Computed values

At the r²SCAN level, a Zn atom (bonded to 5 O at 1.94 to 2.39 Å) in amorphous InGaZnO4 (cooled at 3 K/ps) (defect-free, quenched sample 1) (remark: such values missed their lab check; a learned potential made the glass) shows a ⁶⁷Zn C_Q of -19.1 MHz and an electric field gradient asymmetry parameter of 0.60.